Compound & Symmetry & Case & Functional & Remark & Result \\
\hline
α-TiNBr & Pmmn & sulfur substituting for nitrogen & DFT-HSE06 & further charges may be stable & ε(1+/0) − E$_v$ 1.59 eV; E$_c$ − ε(1+/0) 0.01 eV \\
Ca$_6$HfO$_8$ & Fm$\bar{3}$m & niobium substituting for hafnium & DFT-HSE06 & - & ε(1+/0) − E$_v$ 4.31 eV; E$_c$ − ε(1+/0) 1.54 eV; ε(0/1−) − E$_v$ 5.04 eV; E$_c$ − ε(0/1−) 0.80 eV; ε(1−/2−) − E$_v$ 5.58 eV; E$_c$ − ε(1−/2−) 0.27 eV \\
B-type Sc$_2$O$_3$ & - & scandium vacancy, Wyckoff site 4i, x = 0.19, y = 0, z = 0.14 & DFT-HSE06 & further charges may be stable & ε(3+/1+) − E$_v$ 0.91 eV; E$_c$ − ε(3+/1+) 4.31 eV; ε(1+/3−) − E$_v$ 1.28 eV; E$_c$ − ε(1+/3−) 3.95 eV \\
SrZnAsF & P4/nmm & oxygen substituting for fluorine & r²SCAN with HSE06 band edges & - & ε(0/1−) − E$_v$ 0.04 eV; E$_c$ − ε(0/1−) 1.46 eV \\